Mg2Cu3Ge (space group P63/mmc, #194) / DFT (r2SCAN) / ε″ (interband, 0.5 eV) 26 / ε″ (interband, 0.75 eV) 14 / ε″ (interband, 1 eV) 19 / ε″ (interband, 1.25 eV) 33 / ε″ (interband, 1.5 eV) 35 / ε″ (interband, 2 eV) 28
La2Ni3PdSb4 (space group P-4m2, #115) / DFT (r2SCAN) / ε″ (interband, 3 eV) 12 / ε″ (interband, 5 eV) 8.1